Computed values

r²SCAN gives CuZr4P (P4/mcc, No. 124) a calculated bandgap energy of 0.00 eV. HSE06 predicts that PbSnTi6 (F4_132, No. 210) ((2,2) superlattice) has a calculated bandgap energy of 0.00 eV.